DFT results

## Ca8Mg2Ni [C2/m]
r²SCAN results
3d-projected local density of states at the Fermi level per eV per calcium atom: 0.80
3d-projected local density of states at the Fermi level per eV per nickel atom: 0.25

## tetragonal Ga3Cu12Mn [P4/mmm]
r²SCAN results
3d-projected local density of states at the Fermi level per eV per manganese atom: 0.38
3d-projected local density of states at the Fermi level per eV per copper atom: 0.093
4s-projected local density of states at the Fermi level per eV per gallium atom: 0.068
4p-projected local density of states at the Fermi level per eV per gallium atom: 0.45

## monoclinic VCoKS3 [P21/m]
r²SCAN results
3d-projected local density of states at the Fermi level per eV per cobalt atom: 0.25
3d-projected local density of states at the Fermi level per eV per vanadium atom: 0.29
3p-projected local density of states at the Fermi level per eV per sulfur atom: 0.056

## orthorhombic AlIrZr [Pnma]
r²SCAN results
4d-projected local density of states at the Fermi level per eV per zirconium atom: 0.75
5d-projected local density of states at the Fermi level per eV per iridium atom: 0.30
3p-projected local density of states at the Fermi level per eV per aluminum atom: 0.32

## hexagonal In3AgPd2Y3 [P-62m]
r²SCAN results
4d-projected local density of states at the Fermi level per eV per yttrium atom: 0.76
4d-projected local density of states at the Fermi level per eV per palladium atom: 0.12
4d-projected local density of states at the Fermi level per eV per silver atom: 0.042
5s-projected local density of states at the Fermi level per eV per indium atom: 0.028
5p-projected local density of states at the Fermi level per eV per indium atom: 0.46

## orthorhombic AlGaAuSc [Pmmm]
r²SCAN results
3d-projected local density of states at the Fermi level per eV per scandium atom: 0.67
5d-projected local density of states at the Fermi level per eV per gold atom: 0.12
4s-projected local density of states at the Fermi level per eV per gallium atom: 0.026
4p-projected local density of states at the Fermi level per eV per gallium atom: 0.22
3p-projected local density of states at the Fermi level per eV per aluminum atom: 0.23

## trigonal Nb6BiTe8 [P-3]
r²SCAN results
6s-projected local density of states at the Fermi level per eV per bismuth atom: 0.007
6p-projected local density of states at the Fermi level per eV per bismuth atom: 1.19
4d-projected local density of states at the Fermi level per eV per niobium atom: 0.62
5s-projected local density of states at the Fermi level per eV per tellurium atom: 0.016
5p-projected local density of states at the Fermi level per eV per tellurium atom: 0.14

## cubic Ga2NiTi3C [Fd-3m]
r²SCAN results
3d-projected local density of states at the Fermi level per eV per titanium atom: 1.31
3d-projected local density of states at the Fermi level per eV per nickel atom: 0.42
4s-projected local density of states at the Fermi level per eV per gallium atom: 0.015
4p-projected local density of states at the Fermi level per eV per gallium atom: 0.29
2p-projected local density of states at the Fermi level per eV per carbon atom: 0.048